Within DFT-r2SCAN, tetragonal MgCe (P4/mmm, no. 123) is found to have a resistivity × MFP, worst axis of 20.1 ×10⁻¹⁶ Ω m².
rhombohedral PtIr$_2$NiLa$_6$ (R3, no. 146) was studied in DFT-r2SCAN, where its resistivity × MFP, worst axis equals 31.5 ×10⁻¹⁶ Ω m².